## TiCu3S4 (I-42m), neutral S-on-Ti antisite, 32-atom cell
r²SCAN results
mean outward shift of the defect site's first shell of neighbours: 0.098 Å
largest shift of a host atom: 0.280 Å

## In3Se4 (R-3m), Er substituting for In (6-fold site), 1 in 12
rVV10 results
lattice constant a: 4.110 Å
lattice constant c: 38.36 Å
mean distance from the doped site to its 6 nearest neighbours: 2.922 Å
change in volume per atom: 1.045 %

## trigonal IrSn (P$\bar{3}$m1), point defect $\mathrm{Si_{Sn}}$, on 1 of 18 sublattice sites
PET-OMAD-S (machine-learned potential) results
substitution energy: -0.81 eV

## TiAlBr2Cl4 (P-1)
r²SCAN results
mean distance from Cl to its 2 nearest neighbours: 2.401 Å

## orthorhombic UBC (Cmcm)
r²SCAN results
volume: 11.8 Å³/atom

## hexagonal Zr$_{5}$Sn$_{3}$Si (P6$_{3}$/mcm)
LDA results
density of states within about 0.4 eV of the Fermi level: 0.599 states/eV per atom

## monoclinic Au$_{6}$In$_{3}$Sb$_{2}$ (001) (P2$_{1}$/c), 4.9 Å slab
HISS results
remark: doubtful: the cells may differ in a second way, such as a distortion that only some of them made, so their differences needn't come from the stated change
density of states within about 0.2 eV of the Fermi level: 0.184 states/eV per atom

## pseudolyonsite (Cu$_{3}$V$_{2}$O$_{8}$), point defect $\mathrm{S_{O}}$ (site 1 of 4), on 1 of 16 sublattice sites
GGA-PBEsol results
remark: not the ground state
density of states within about 0.4 eV of the Fermi level: 0.353 states/eV per atom
spin polarisation near the Fermi level: -34.63 %
net spin moment of the cell: 1.999 μB
largest spin moment on one atom: 0.535 μB

## SiGe (P21/m), (010) surface, 3.9 Å film, hydrogen-capped
HISS results
calculated band gap: 3.14 eV
experimental value: Si0.5Ge0.5 (alloy, amorphous): optical gap 1.45 eV (film, hydrogenated a-Si,Ge:H, about 50 at.% Ge, glow discharge, Tauc plot)

## tetragonal Ta$_{2}$RuPt (I4/mmm)
r²SCAN results
lattice constant a: 4.069 Å
lattice constant c: 7.696 Å

## hexagonal MgTi$_{5}$ (11$\bar{2}$0) (P$\bar{6}$m2), 4.4 Å slab
HSE results
density of states within about 0.2 eV of the Fermi level: 0.620 states/eV per atom

## orthorhombic Ag$_{2}$CuAl$_{4}$ (Imm2)
r²SCAN results
volume: 15.5 Å³/atom

## perovskite LuGaO3 (Pnma), (100) surface, 11.0 Å film
GGA-PBEsol results
electron affinity: 3.71 eV

## trigonal TaWGe (P31m), point defect $\mathrm{Mo_{Ta}}$, on 1 of 9 sublattice sites
r²SCAN results
lattice constant a: 7.052 Å
lattice constant c: 3.318 Å
mean distance from the doped site to its 13 nearest neighbours: 2.912 Å
change in volume per atom: -0.431 %

## trigonal Cu$_{2}$PtC$_{6}$N$_{8}$H$_{6}$ (P$\bar{3}$m1), point defect $\mathrm{Zn_{Cu}}$, on 1 of 6 sublattice sites
LDA+U results
net spin moment of the cell: 0.950 μB
largest spin moment on one atom: 0.112 μB

## tetragonal Ta$_{2}$MnFe (P4/mmm)
r2SCAN-L results
density of states within about 0.2 eV of the Fermi level: 0.629 states/eV per atom
mean Fermi velocity: 3.580 10⁵ m/s
spin polarisation near the Fermi level: 59.71 %
largest spin moment on one atom: 1.208 μB

## K4Ta3BiO12 (Im-3m), neutral Ta vacancy, 40-atom cell
r²SCAN results
remark: doubtful: the moment doesn't fit the electron count, so bands are partly filled on this k-mesh
net spin moment of the cell: 4.778 μB
largest spin moment on one atom: 0.612 μB

## baddeleyite-type TiO2 (P21/c), Lu substituting for Ti, 1 in 8
GGA-PBEsol results
substitution energy: 1.55 eV

## Ba2PdAg3Sb4 (P-4m2), Pb substituting for Ag (4-fold site), 1 in 12
rev-vdW-DF2 results
density of states within about 0.4 eV of the Fermi level: 0.424 states/eV per atom

## tetragonal Mo$_{2}$RuCu (P4mm)
r²SCAN results
energy of formation: 0.22 eV/atom

## Sc4C2SbP (P-6m2), neutral Sb-on-P antisite, 32-atom cell, from the pure elements
PET-OMat-S (machine-learned potential) results
defect formation energy: 1.30 eV

## Mg2Zn3Te5 (I-4m2)
HSE12 results
calculated band gap: 2.72 eV

## orthorhombic TaNb$_{2}$Mo$_{2}$Si$_{10}$ (Fmmm), neutral point defect $\mathrm{Ta_{Nb}}$, 45-atom simulation cell, with respect to the elemental phases
vdW-DF3-opt1 results
remark: doubtful: it includes the strain energy of another functional's geometry
defect formation energy: 0.19 eV

## monoclinic Cu$_{8}$Al$_{3}$ (100) (C2/m), 11.9 Å slab
r2SCAN+D3(BJ) results
density of states within about 0.2 eV of the Fermi level: 0.359 states/eV per atom